Calculated properties

r2SCAN gives an H atom (neighbours In at 2.11 Å (which has 5 O); nearest O at 1.98 and 2.65 Å) at interstitial H (charge 0; as H on metal; nearest metals In at 2.1 Å, In at 2.7 Å, In at 2.8 Å, Zn at 3.0 Å and In at 3.4 Å) in amorphous InGaZnO4 of low density (5.53 g/cm³) (remark: a learned potential made the glass; this form is never the stable one in HSE06) an isotropic part of the ¹H hyperfine tensor of 985 MHz, a smallest-magnitude eigenvalue of the ¹H hyperfine matrix of 981 MHz, a principal hyperfine parameter Aii of ¹H (second largest in magnitude) of 985 MHz and a principal value of A(¹H) with the largest magnitude of 990 MHz.

r2SCAN gives an H atom (neighbours Zn at 1.64 Å (which has 3 O), Zn at 1.68 Å (3 O); nearest O at 2.85 and 2.92 Å) at an O vacancy holding two H (charge +1; as two H on metals; the missing O was bonded to 4 Zn; nearest metals Zn at 1.8 Å, Zn at 2.1 Å, Zn at 2.5 Å, Zn at 2.8 Å and Ga at 3.4 Å) in a-In–Ga–Zn–O with cation ratio In:Ga:Zn = 1:3:6 (remark: a learned potential made the glass; the structure isn't a minimum in HSE06; this form is never the stable one in HSE06) an isotropic part of the ¹H hyperfine tensor of 4.4 MHz, a smallest-magnitude eigenvalue of the ¹H hyperfine matrix of 3.3 MHz, a principal hyperfine parameter Aii of ¹H (second largest in magnitude) of 3.7 MHz and a principal value of A(¹H) with the largest magnitude of 6.1 MHz.

r2SCAN gives an H atom (nearest O at 0.968 and 2.16 Å; its O has Ga at 2.15 Å (which has 5 O), Ga at 2.17 Å (5 O), In at 2.31 Å (5 O)) at interstitial H (charge 0; as a hydroxyl; nearest metals Ga at 2.4 Å, Ga at 2.6 Å, In at 2.7 Å, In at 2.8 Å and Ga at 2.8 Å) in a-InGaO (In:Ga = 1:1) (remark: not checked against measurements; a learned potential made the glass; this form is never the stable one in HSE06) an isotropic part of the ¹H hyperfine tensor of -6 MHz, a smallest-magnitude eigenvalue of the ¹H hyperfine matrix of 1.2 MHz, a principal hyperfine parameter Aii of ¹H (second largest in magnitude) of -4.1 MHz and a principal value of A(¹H) with the largest magnitude of -15.1 MHz.

r2SCAN gives an H that isn't a hydroxyl's at an O vacancy holding one H (charge 0; with one electron trapped on metals) in a-In–Ga–Zn–O with cation ratio In:Ga:Zn = 3:2:1 (remark: not checked against measurements; a learned potential made the glass; such forms are almost never the stable ones; most sites may ionize in a larger cell) a mean value of the isotropic ¹H hyperfine parameter over 7 sites of 102 MHz, a lowest ¹H Fermi contact hyperfine coupling among 7 sites of 5 MHz, a maximum ¹H Fermi contact term among 7 sites of 302 MHz and a 1σ width of the distribution of ¹H isotropic hyperfine couplings over 7 sites of 98 MHz.

HSE06 on r2SCAN geometries predicts that an H atom (neighbours Ga at 1.62 Å (which has 3 O), Zn at 1.79 Å (3 O); nearest O at 2.58 and 2.61 Å) at an O vacancy holding one H (charge 0; as H on metal; the missing O was bonded to 2 Ga and 1 Zn; nearest metals Ga at 1.8 Å, Ga at 2.0 Å, Zn at 2.4 Å, Ga at 3.1 Å and Ga at 3.1 Å) in a-GaZnO (Ga:Zn = 5:1) (remark: not checked against measurements; a learned potential made the glass; this form is never the stable one in HSE06) has an isotropic part of the ¹H hyperfine tensor of 5.1 MHz, a smallest-magnitude eigenvalue of the ¹H hyperfine matrix of 2.8 MHz, a principal hyperfine parameter Aii of ¹H (second largest in magnitude) of 3.5 MHz and a principal value of A(¹H) with the largest magnitude of 9.1 MHz.

LAK on r2SCAN geometries gives an H atom (neighbours Ga at 1.58 Å (which has 3 O), In at 2.10 Å (5 O); nearest O at 2.61 and 2.84 Å) at an O vacancy holding one H (charge 0; as H on metal; the missing O was bonded to 1 In and 2 Ga; nearest metals Ga at 1.8 Å, Ga at 2.0 Å, In at 2.1 Å, Ga at 3.6 Å and Ga at 3.6 Å) in a-InGaO (In:Ga = 1:5) (remark: not checked against measurements; a learned potential made the glass; it may ionize in a larger cell; this form is never the stable one in HSE06) an isotropic part of the ¹H hyperfine tensor of 76.1 MHz, a smallest-magnitude eigenvalue of the ¹H hyperfine matrix of 70.1 MHz, a principal hyperfine parameter Aii of ¹H (second largest in magnitude) of 71.7 MHz and a principal value of A(¹H) with the largest magnitude of 86.4 MHz.

LAK on r2SCAN geometries gives an H atom (neighbours Zn at 1.74 Å (which has 4 O), Zn at 2.23 Å (4 O); nearest O at 2.25 and 2.30 Å) with the most spin in its sphere at interstitial H (charge 0; as H on metal; nearest metals Zn at 1.7 Å, Zn at 2.2 Å, Zn at 2.6 Å, In at 2.6 Å and Zn at 2.6 Å) in a-InZnO (In:Zn = 1:5) (remark: a learned potential made the glass; this form is never the stable one in HSE06) an isotropic part of the ¹H hyperfine tensor of 905 MHz, a smallest-magnitude eigenvalue of the ¹H hyperfine matrix of 903 MHz, a principal hyperfine parameter Aii of ¹H (second largest in magnitude) of 905 MHz and a principal value of A(¹H) with the largest magnitude of 906 MHz.

HSE06 on r2SCAN geometries gives an H that isn't a hydroxyl's at interstitial H (charge 0; with a neutral H atom or a hole on O) in a-GaZnO (Ga:Zn = 1:1) (remark: a learned potential made the glass; such forms are almost never the stable ones; some sites aren't minima in HSE06; some sites ionize in HSE06) a mean value of the isotropic ¹H hyperfine parameter over 8 sites of 923 MHz, a lowest ¹H Fermi contact hyperfine coupling among 8 sites of 809 MHz, a maximum ¹H Fermi contact term among 8 sites of 1135 MHz and a 1σ width of the distribution of ¹H isotropic hyperfine couplings over 8 sites of 102 MHz.

LAK on r2SCAN geometries predicts that an H atom (neighbours Zn at 1.75 Å (which has 4 O), Ga at 2.19 Å (4 O); nearest O at 2.02 and 2.40 Å) at interstitial H (charge 0; as H on metal; nearest metals Zn at 1.8 Å, Ga at 2.2 Å, In at 2.5 Å, Ga at 3.2 Å and Ga at 3.4 Å) in a-In–Ga–Zn–O with cation ratio In:Ga:Zn = 2:3:1 (remark: a learned potential made the glass; the structure isn't a minimum in HSE06; this form is never the stable one in HSE06) has an isotropic part of the ¹H hyperfine tensor of 762 MHz, a smallest-magnitude eigenvalue of the ¹H hyperfine matrix of 760 MHz, a principal hyperfine parameter Aii of ¹H (second largest in magnitude) of 762 MHz and a principal value of A(¹H) with the largest magnitude of 765 MHz.

LAK on r2SCAN geometries predicts that an H atom (neighbours Zn at 1.83 Å (which has 5 O), In at 2.44 Å (5 O); nearest O at 2.24 and 2.49 Å) with the most spin in its sphere at interstitial H (charge 0; as H on metal; nearest metals Zn at 1.8 Å, In at 2.4 Å, Ga at 2.7 Å, In at 3.0 Å and Ga at 3.1 Å) in amorphous In-Ga-Zn oxide (In:Ga:Zn = 10:1:1) (remark: a learned potential made the glass; this form is never the stable one in HSE06) has an isotropic part of the ¹H hyperfine tensor of 1024 MHz, a smallest-magnitude eigenvalue of the ¹H hyperfine matrix of 1020 MHz, a principal hyperfine parameter Aii of ¹H (second largest in magnitude) of 1024 MHz and a principal value of A(¹H) with the largest magnitude of 1027 MHz.

r2SCAN predicts that an H atom (neighbours Ga at 1.63 Å (which has 4 O), Zn at 1.66 Å (3 O); nearest O at 2.55 and 2.62 Å) at an O vacancy holding one H (charge 0; as H on metal; the missing O was bonded to 2 Ga and 1 Zn; nearest metals Zn at 1.8 Å, Ga at 1.8 Å, Ga at 2.4 Å, Ga at 3.0 Å and Ga at 3.3 Å) in a-GaZnO (Ga:Zn = 2:1) (remark: not checked against measurements; a learned potential made the glass; this form is never the stable one in HSE06) has an isotropic part of the ¹H hyperfine tensor of 5.3 MHz, a smallest-magnitude eigenvalue of the ¹H hyperfine matrix of 4.0 MHz, a principal hyperfine parameter Aii of ¹H (second largest in magnitude) of 4.6 MHz and a principal value of A(¹H) with the largest magnitude of 7.3 MHz.

HSE06 on r2SCAN geometries gives an H atom (neighbours Ga at 1.69 Å (which has 4 O), Ga at 1.69 Å (3 O); nearest O at 2.52 and 2.60 Å) at an O vacancy holding one H (charge 0; as H on metal; the missing O was bonded to 3 Ga; nearest metals Ga at 1.7 Å, Ga at 2.0 Å, Ga at 2.2 Å, Ga at 3.0 Å and Ga at 3.4 Å) in Ga2O3 in the amorphous state (remark: not checked against measurements; a learned potential made the glass; this form is never the stable one in HSE06) an isotropic part of the ¹H hyperfine tensor of 111 MHz, a smallest-magnitude eigenvalue of the ¹H hyperfine matrix of 99.0 MHz, a principal hyperfine parameter Aii of ¹H (second largest in magnitude) of 100 MHz and a principal value of A(¹H) with the largest magnitude of 133 MHz.

LAK on r2SCAN geometries predicts that an H atom (neighbours Zn at 1.80 Å (which has 4 O), In at 2.04 Å (5 O); nearest O at 2.31 and 2.46 Å) at interstitial H (charge 0; as H on metal; nearest metals Zn at 1.8 Å, In at 2.0 Å, Zn at 3.1 Å, In at 3.1 Å and Zn at 3.1 Å) in a-In–Ga–Zn–O with cation ratio In:Ga:Zn = 4:2:3 (remark: a learned potential made the glass; the structure isn't a minimum in HSE06; this form is never the stable one in HSE06) has an isotropic part of the ¹H hyperfine tensor of 568 MHz, a smallest-magnitude eigenvalue of the ¹H hyperfine matrix of 566 MHz, a principal hyperfine parameter Aii of ¹H (second largest in magnitude) of 566 MHz and a principal value of A(¹H) with the largest magnitude of 573 MHz.

r2SCAN gives an H that isn't a hydroxyl's at interstitial H (charge 0; with a neutral H atom or a hole on O) in a-GaZnO (Ga:Zn = 1:5) (remark: a learned potential made the glass; such forms are almost never the stable ones; some sites aren't minima in HSE06; some sites ionize in HSE06) a mean value of the isotropic ¹H hyperfine parameter over 9 sites of 502 MHz, a lowest ¹H Fermi contact hyperfine coupling among 9 sites of 287 MHz, a maximum ¹H Fermi contact term among 9 sites of 671 MHz and a 1σ width of the distribution of ¹H isotropic hyperfine couplings over 9 sites of 144 MHz.

LAK on r2SCAN geometries predicts that an H atom (neighbours In at 1.83 Å (which has 4 O), Zn at 1.86 Å (3 O); nearest O at 2.56 and 2.76 Å) at an O vacancy holding two H (charge +1; as two H on metals; the missing O was bonded to 1 In and 3 Zn; nearest metals In at 1.9 Å, Zn at 2.1 Å, Zn at 2.2 Å, Zn at 2.4 Å and In at 3.3 Å) in a-InZnO (In:Zn = 1:3) (remark: a learned potential made the glass; the structure isn't a minimum in HSE06; this form is never the stable one in HSE06) has an isotropic part of the ¹H hyperfine tensor of 7.2 MHz, a smallest-magnitude eigenvalue of the ¹H hyperfine matrix of 5.5 MHz, a principal hyperfine parameter Aii of ¹H (second largest in magnitude) of 5.9 MHz and a principal value of A(¹H) with the largest magnitude of 10.3 MHz.

HSE06 on r2SCAN geometries gives an H atom (neighbours Zn at 1.78 Å (which has 4 O), Zn at 1.79 Å (3 O); nearest O at 2.38 and 2.42 Å) with the most spin in its sphere at interstitial H (charge 0; as H on metal; nearest metals Zn at 1.8 Å, Zn at 1.8 Å, Ga at 3.1 Å, In at 3.1 Å and Zn at 3.2 Å) in a-In–Ga–Zn–O with cation ratio In:Ga:Zn = 1:1:4 (remark: a learned potential made the glass; the structure isn't a minimum in HSE06; this form is never the stable one in HSE06) an isotropic part of the ¹H hyperfine tensor of 789 MHz, a smallest-magnitude eigenvalue of the ¹H hyperfine matrix of 786 MHz, a principal hyperfine parameter Aii of ¹H (second largest in magnitude) of 789 MHz and a principal value of A(¹H) with the largest magnitude of 791 MHz.

HSE06 on r2SCAN geometries gives an H atom (neighbours Zn at 1.85 Å (which has 4 O); nearest O at 2.18 and 2.38 Å) with the most spin in its sphere at interstitial H (charge 0; as H on metal; nearest metals Zn at 1.9 Å, Zn at 2.8 Å, Zn at 3.0 Å, In at 3.0 Å and In at 3.1 Å) in a-InZnO (In:Zn = 5:1) (remark: a learned potential made the glass; this form is never the stable one in HSE06) an isotropic part of the ¹H hyperfine tensor of 1155 MHz, a smallest-magnitude eigenvalue of the ¹H hyperfine matrix of 1151 MHz, a principal hyperfine parameter Aii of ¹H (second largest in magnitude) of 1156 MHz and a principal value of A(¹H) with the largest magnitude of 1158 MHz.

HSE06 on r2SCAN geometries predicts that an H atom (neighbours In at 1.95 Å (which has 4 O), In at 2.03 Å (6 O); nearest O at 2.60 and 2.66 Å) at an O vacancy holding one H (charge 0; as H on metal; the missing O was bonded to 3 In and 1 Zn; nearest metals In at 1.8 Å, Zn at 2.1 Å, In at 2.2 Å, In at 2.4 Å and Ga at 3.3 Å) in a-In–Ga–Zn–O with cation ratio In:Ga:Zn = 2:1:1 (remark: not checked against measurements; a learned potential made the glass; it may ionize in a larger cell; this form is never the stable one in HSE06) has an isotropic part of the ¹H hyperfine tensor of 217 MHz, a smallest-magnitude eigenvalue of the ¹H hyperfine matrix of 215 MHz, a principal hyperfine parameter Aii of ¹H (second largest in magnitude) of 216 MHz and a principal value of A(¹H) with the largest magnitude of 220 MHz.

HSE06 on r2SCAN geometries gives an H atom (neighbours Zn at 1.66 Å (which has 4 O), Ga at 1.92 Å (4 O); nearest O at 2.10 and 2.51 Å) with the most spin in its sphere at interstitial H (charge 0; as H on metal; nearest metals Zn at 1.7 Å, Ga at 1.9 Å, In at 2.9 Å, Ga at 3.1 Å and In at 3.1 Å) in a-In–Ga–Zn–O with cation ratio In:Ga:Zn = 2:2:1 (remark: a learned potential made the glass; the structure isn't a minimum in HSE06; this form is never the stable one in HSE06) an isotropic part of the ¹H hyperfine tensor of 758 MHz, a smallest-magnitude eigenvalue of the ¹H hyperfine matrix of 754 MHz, a principal hyperfine parameter Aii of ¹H (second largest in magnitude) of 757 MHz and a principal value of A(¹H) with the largest magnitude of 763 MHz.

LAK on r2SCAN geometries predicts that an H atom (neighbours Zn at 1.76 Å (which has 4 O), Zn at 1.85 Å (4 O); nearest O at 2.41 and 2.43 Å) with the most spin in its sphere at interstitial H (charge 0; as H on metal; nearest metals Zn at 1.8 Å, Zn at 1.8 Å, In at 3.6 Å, In at 3.6 Å and Zn at 3.6 Å) in a-InZnO (In:Zn = 1:1) (remark: a learned potential made the glass; this form is never the stable one in HSE06) has an isotropic part of the ¹H hyperfine tensor of 798 MHz, a smallest-magnitude eigenvalue of the ¹H hyperfine matrix of 797 MHz, a principal hyperfine parameter Aii of ¹H (second largest in magnitude) of 798 MHz and a principal value of A(¹H) with the largest magnitude of 799 MHz.

r2SCAN gives an H atom (neighbours In at 1.77 Å (which has 4 O), Ga at 2.02 Å (4 O); nearest O at 2.36 and 2.60 Å) at an O vacancy holding two H (charge +1; as two H on metals; the missing O was bonded to 1 In and 3 Zn; nearest metals Zn at 2.0 Å, Zn at 2.1 Å, In at 2.2 Å, Zn at 2.8 Å and Zn at 3.3 Å) in amorphous In-Ga-Zn oxide (In:Ga:Zn = 3:1:1) (remark: a learned potential made the glass; the structure isn't a minimum in HSE06; this form is never the stable one in HSE06) an isotropic part of the ¹H hyperfine tensor of 150 MHz, a smallest-magnitude eigenvalue of the ¹H hyperfine matrix of 149 MHz, a principal hyperfine parameter Aii of ¹H (second largest in magnitude) of 150 MHz and a principal value of A(¹H) with the largest magnitude of 153 MHz.

HSE06 on r2SCAN geometries gives an H atom (neighbours Zn at 1.77 Å (which has 3 O), Zn at 1.78 Å (5 O), Zn at 1.80 Å (5 O); nearest O at 2.40 and 2.46 Å) at interstitial H (charge 0; as H on metal; nearest metals Zn at 1.8 Å, Zn at 1.8 Å, Zn at 1.8 Å, In at 2.9 Å and Zn at 3.3 Å) in amorphous In-Ga-Zn oxide (In:Ga:Zn = 5:1:6) (remark: a learned potential made the glass; the structure isn't a minimum in HSE06; this form is never the stable one in HSE06) an isotropic part of the ¹H hyperfine tensor of 564 MHz, a smallest-magnitude eigenvalue of the ¹H hyperfine matrix of 563 MHz, a principal hyperfine parameter Aii of ¹H (second largest in magnitude) of 564 MHz and a principal value of A(¹H) with the largest magnitude of 566 MHz.

r2SCAN predicts that an H atom (neighbours Zn at 1.76 Å (which has 4 O); nearest O at 2.31 and 2.54 Å) with the most spin in its sphere at interstitial H (charge 0; as H on metal; nearest metals Zn at 1.8 Å, Zn at 2.4 Å, Zn at 2.4 Å, Zn at 2.7 Å and Zn at 3.1 Å) in amorphous In-Ga-Zn oxide (In:Ga:Zn = 1:1:2) (remark: a learned potential made the glass; this form is never the stable one in HSE06) has an isotropic part of the ¹H hyperfine tensor of 955 MHz, a smallest-magnitude eigenvalue of the ¹H hyperfine matrix of 953 MHz, a principal hyperfine parameter Aii of ¹H (second largest in magnitude) of 955 MHz and a principal value of A(¹H) with the largest magnitude of 956 MHz.